With r²SCAN+rVV10, we obtain for CaPb3Mo2O10 in No. 25 (remark: doubtful: the cell and its end members may not have kept one structure) a Pb2MoO5–Ca2MoO5 mixing energy (I4mm endmembers as reference) of 0.086 meV atom⁻¹.